First-principles data

Within r2SCAN, PtRuTi₄Si₄ [C2/m] is found to have an average distance between Ru and its 4 nearest neighbours of 2.345 Å and an average distance between Pt and its 4 nearest neighbours of 2.376 Å.

Within r2SCAN, Ru₃CoY₂P₄ [C222] is found to have an average distance between Ru and its 4 nearest neighbours of 2.327 Å.